Crystal, Symmetry, Case, Theory, Typical H–H nearest-neighbor distance [angstrom], Typical nearest-neighbor distance from H to W [angstrom], Typical nearest-neighbor distance from H to Si [angstrom], Typical W–W nearest-neighbor distance [angstrom], Typical nearest-neighbor distance from W to Si [angstrom], Typical Si–Si nearest-neighbor distance [angstrom]
tungsten disilicide (WSi2), I4/mmm, "random distribution of interstitial hydrogen, N_defects/N_sites = 3.2/100", DFT-PBEsol, 4.22, 1.85, 1.80, 3.21, 2.58, 2.58